First-principles data

CaTi2Ir3 [P4/mmm]
functional: hybrid DFT (HSE06)
average volume per atom: 16 A^3/atom

In4BiSb3 [P-43m], +2.4% uniaxial strain along [001]
functional: DFT (r2SCAN)
average volume per atom: 36 A^3/atom

Zr2CoNi [P2_1/m], +0.5% biaxial strain in the (001) plane
functional: DFT (r2SCAN)
remark: without LO-TO splitting
highest-frequency Γ mode without LO–TO splitting: 218 1/cm

Cu2VS4 [P-42m]
functional: rVV10
C33: 29.14 GPa
C44: 3.17 GPa
ν_H: 0.327

Zr4PdAg [P4/mmm]
functional: PET-OMat-S (machine-learned potential)
softest optical mode frequency at q = 0 (negative if unstable): 73.53 1/cm

Ti4NiCu [P4/mmm]
functional: r2SCAN+rVV10
average volume per atom: 15 A^3/atom

CsRbPb2Cl6 [Pmn2_1]
functional: DFT (r2SCAN)
enthalpy of formation: -1.8 eV atom⁻¹

Ti2VMoC4 [R3m]
functional: SevenNet-l3i5 (machine-learned potential)
softest optical mode frequency at q = 0 (negative if unstable): 49.82 1/cm

Cu3Ir4Ge2 [P-3m1]
functional: MACE-MPA-0 (machine-learned potential)
softest optical mode frequency at q = 0 (negative if unstable): 68.75 1/cm

NaLuPo2 [R-3m], +2.4% uniaxial strain along [11-20], other dimensions held
functional: DFT (PBEsol)
softest optical mode frequency at q = 0 (negative if unstable): 66.69 1/cm

CsKHfF6 [P312]
functional: r2SCAN+D3(BJ)
mean high-frequency relative permittivity: 1.878
polarization-averaged long-wavelength refractive index: 1.371
Δn (n_e − n_o): -0.019

W5Mo [P-3m1], on the lattice of Ta5Mo
functional: DFT (r2SCAN)
intrinsic resistivity at 300 K: 9 μΩ cm